amorphous phase of InGaZnO4 (270 K/ps quench), O atom (bonded to 2 Ga and 1 Zn; 3.53 Å from the defect) at interstitial H (charge -1; as a hydroxyl; nearest metals In at 2.7 Å, In at 2.8 Å, Ga at 3.2 Å, In at 3.5 Å and Zn at 3.5 Å)
functional: HSE06 on r2SCAN geometries
remark: such values missed their lab check; a learned potential made the glass; it may ionize in a larger cell; metals trap two of the electrons, and in HSE06 such forms are almost never as stable as charge +1
oxygen-17 quadrupolar coupling C_Q: 4.96 MHz